First-principles data

Al₂O₃-on-GaN heterostructure with (0001) substrate orientation, added F atom (bonded to 2 Ga at 2.06 to 2.16 Å with an angle of 121°; 1.3 Å into the GaN from the interface at the Ga face (0001) of GaN) at an N vacancy with added F (charge +2; 1.3 Å into the GaN from the interface at the Ga face (0001) of GaN) in a stack by hybrid DFT (HSE06) (remark: one small model of the interface; the glass has partly ordered) => ground-state F partial charge from intrinsic atomic orbitals -0.45 e